Simulation summary

Hg₂MgSeTe₂ (P3m1, no. 156); TM; formation energy: -0.40 eV/atom
MgLa₂CoCu (P4/mmm, no. 123); DFT-HSE06 (remark: doubtful: it includes the strain energy of another functional's geometry); formation energy: 0.09 eV/atom
AlSb (P6₃/mmc, no. 194); vdW-DF2; formation energy: 0.04 eV/atom; vs experiment: AlSb (F-43m): formation enthalpy -50.2 kJ/mol
PtCu₃ (Pm3̄m, no. 221), -1.5% [110] uniaxial strain; DFT-PBEsol; computed E_g: 0.00 eV; vs experiment: unstrained PtCu3 (ordered L1_2, Pm-3m): band gap 0 eV (metallic, no gap)
TaNb₂Cr₂N₅ (Imm2, no. 44); DFT-HSE06 (remark: doubtful: it includes the strain energy of another functional's geometry); formation energy: -0.87 eV/atom
Ta₄W₅ (I4/mmm, no. 139); MACE-MPA-0 (machine-learned potential); stiffness matrix element C44: 92.84 GPa; Hill-averaged Poisson ratio: 0.345; longitudinal wave speed c_L in a polycrystal: 5.046 km s⁻¹; transverse elastic wave velocity in the polycrystal: 2.454 km s⁻¹; elastic-constant Debye temperature T_D: 319.7 K
NaFeClBr3 (P1), on the lattice of AgFeClBr3; DFT-HSE06; magnetic moment: 0.00 Bohr magnetons per atom
Mo2VSi2 (P4/mbm); DFT-PBEsol; formation energy: -0.39 eV/atom
Ba₅LiZn₄ (P4/mmm, no. 123); DFT-PBEsol; wavenumber of the lowest-lying optical phonon at the Brillouin zone centre (negative if imaginary): 25.75 cm-1
K₂TiFCl₄ (P4/mmm, no. 123); OFR2 (remark: doubtful: it includes the strain energy of another functional's geometry); formation energy: -2.25 eV/atom
RuCrIr₆ (P4/mmm, no. 123); DFT-r2SCAN (remark: not the ground state); magnetic moment: 0.00 Bohr magnetons per atom
F (Fmmm), at 6 GPa; DFT (LDA); volume per atom: 9.4 A^3/atom